Simulation summary

ordered In0.4Al0.6N (space group C2/m), (001)-plane biaxial strain: -1% / GW (G0W0 from r2SCAN) / calculated Eg 3.15 eV